MACE-MPA-0 (machine-learned potential) run on Ti (P6/mmm), (11-20) surface, 6.8 Å film finished: surface energy = 1.87 J m⁻² [lab value: Ti (P63/mmc): mean surface energy 1.7 J/m²]
HSE06@PBE run on KAlF4 (I-4m2), (100) surface, 7.3 Å film finished: CBM depth below vacuum = 2.35 eV
DFT-PBE run on MgO (Fm-3m), (110) surface, 4.5 Å film finished: calculated band-gap energy = 1.25 eV [lab value: bulk MgO (rock-salt, Fm-3m): band gap 7.8 eV (approximate)]
non-SCC DFTB (tight binding) run on CSi2 (Imma) (remark: doubtful: it relaxed to a cell whose proportions differ from the given one's by over 8%) finished: cell volume per atom = 15.4 Å3/atom